1. Co3Sn7 intermetallic (space group Im-3m), (3 1 0) surface plane, spin-unpolarized: r2SCAN meta-GGA surface energy 0.63 J/m2
2. Zr3Pt2N2 (zirconium platinum nitride) (space group R-3m): r2SCAN meta-GGA density 10.89 g/cm³, energy above competing phases 285 meV/atom, cohesive energy 6.76 eV/atom, states at Fermi level 0.30 per eV per atom